Formula	Symmetry	Case	Method	Remark	Result
KPH	P1, #1	+1.5% uniaxial strain along [100]	CAM-B3LYP	-	calculated band gap 5.56 eV
Fe₃AlB₄	Pmmm, #47	-	OFR2	doubtful: it includes the strain energy of another functional's geometry	energy of formation -0.26 eV/atom
IrNi2Si4	R-3m	-	PBEsol+DMFT	-	calculated band gap 0.00 eV
MoAu₅	P6̄2m, #189	+2% biaxial strain in the (0001) plane	EAM (force field)	-	energy relative to the unstrained cell 8.168 meV/atom; mean in-plane stress, positive in tension 3.613 GPa
Li₃AsSe₄	P4̄3m, #215	-	BEEF-vdW	-	bulk modulus 27 GPa
Y4PdAu2Zn	R-3m	-2% uniaxial strain along [11-20]	r2SCAN	-	volume 22.4 Å³/atom
Co2AgCuAl6	P3m1	at 6 GPa	r²SCAN-L	-	density of states within about 0.2 eV of the Fermi level 0.349 states/eV per atom
HfTeF2	Pmmn	-	SCAN+rVV10	-	calculated band gap 0.55 eV